Within r2SCAN+SOC, holes in CsMgI3 (P63/mmc) is found to have a Seebeck coefficient at 600 K and a carrier concentration of 1e+18 cm⁻³ of 709 uV/K, a Seebeck coefficient at 600 K and a carrier concentration of 1e+19 cm⁻³ of 511 uV/K, a Seebeck coefficient at 600 K and a carrier concentration of 1e+20 cm⁻³ of 318 uV/K and a Seebeck coefficient at 600 K and a carrier concentration of 1e+21 cm⁻³ of 152 uV/K.

Within r2SCAN, Ag₂HgS₃SeSi (No. 8) is found to have a maximum effective transverse piezoelectric stress constant of a clamped thin film of 0.66 C m⁻² and a max. energy harvesting FoM of 3.6 GPa.

Holes in Ag₂HfO₆Te (No. 146) was studied in r2SCAN+SOC (remark: The undoped crystal's own electrons and holes change the coefficient by 10 μV/K or more up to 10¹⁹ per cm³ at 900 K, and the second set's often at heavier doping and lower temperature too. Those values, of which some even have their sign reversed, hang on the gap, and on giving electrons and holes the same relaxation time. r2SCAN usually makes a gap too narrow. HSE06 gives these bands a gap of 2.31 eV), where its maximum power factor per unit relaxation time (PF/τ) at 300 K equals 22 ×10¹⁰ W/(m K² s), its maximum power factor per unit relaxation time (PF/τ) at 600 K equals 23 ×10¹⁰ W/(m K² s) and its maximum power factor per unit relaxation time (PF/τ) at 900 K equals 22 ×10¹⁰ W/(m K² s).

Within r2SCAN, Ca₂O₈Se₃ (No. 2) (at 300 K) is found to have a phonon thermal conductivity of 1.5 W/(m K), a phonon thermal conductivity of the isotopically pure crystal of 1.5 W/(m K), a lattice thermal conductivity κL for 100 nm grains of 1.2 W/(m K), a lattice thermal diffusivity of 0.68 mm²/s, an isochoric heat capacity per unit volume of 2.13 MJ/(m³ K) and a heat-capacity-weighted phonon–phonon linewidth in per cent of frequency of 3.4.

SrAl₂O₄ (strontium aluminate) (No. 4) was studied in r2SCAN, where its elastic stiffness constant C44 equals 53.2 GPa, its elastic stiffness constant C55 equals 60.4 GPa, its elastic stiffness constant C66 equals 42.2 GPa, its elastic stiffness constant C15 equals 7.9 GPa, its elastic stiffness constant C25 equals -4.9 GPa and its elastic stiffness constant C35 equals -0.3 GPa.

Within r2SCAN, GaN₃Ti₄ (No. 194) is found to have a distance between the nearest titanium and nitrogen atoms of 2.07 Å and a distance between the nearest gallium and titanium atoms of 2.77 Å.

BeCdSe₂ (No. 31) was studied in HSE06, where its clamped-ion dielectric permittivity ε(∞) equals 5.96, its refractive index (RI) equals 2.44, its birefringence Δn equals 0.098, its below-bandgap Fresnel reflectance equals 0.175 and its clamped-ion polarisability equals 13.2 Å³ per formula unit.

Electrons in Cd₅S₄Te (No. 160) was studied in r2SCAN+SOC (remark: The undoped crystal's own electrons and holes change the coefficient by 10 μV/K or more up to 10¹⁸ per cm³ at 300 K, up to 10¹⁹ at 600 K and up to 10¹⁹ at 900 K, and the second set's often at heavier doping and lower temperature too. Those values hang on the gap, and on giving electrons and holes the same relaxation time. r2SCAN can close a real gap. HSE06 gives these bands a gap of 0.31 eV), where its largest ratio of power factor to scattering time at 600 K with a thermopower of at least 100 μV/K in magnitude equals 3.3 ×10¹⁰ W/(m K² s) and its largest ratio of power factor to scattering time at 900 K with a thermopower of at least 100 μV/K in magnitude equals 6.0 ×10¹⁰ W/(m K² s).

Within r2SCAN and r2SCAN+rVV10, S₄SnSr₂ (No. 40) is found to have a largest electro-optic tensor element rij of 3.72 pm/V, a largest product of the cubed refractive index and the Pockels coefficient of 39.4 pm/V and a maximum electro-optic figure of merit n³r/ε (ε along the field) of 3.62 pm/V.

alpha-titanium nitride bromide was studied in r2SCAN+rVV10, where its rms vibrational amplitude of Br in the a direction at 298 K equals 0.086 Å, its root-mean-square displacement of bromine atoms along b at 298 K equals 0.153 Å and its r.m.s. amplitude of thermal vibration of Br along the c-axis at T = 298 K equals 0.103 Å.

CaCoO₆Sr₃ (No. 167) was studied in r2SCAN+U, where its per-axis rms displacement of Sr atoms from equilibrium at 0 K equals 0.038 Å, its per-axis rms displacement of Ca atoms from equilibrium at 0 K equals 0.043 Å, its per-axis rms displacement of Co atoms from equilibrium at 0 K equals 0.034 Å and its per-axis rms displacement of O atoms from equilibrium at 0 K equals 0.056 Å.

half-Heusler PdSnZr was studied in r2SCAN (remark: signs depend on the cell's orientation), where its d14 (SHG) equals -150 pm/V.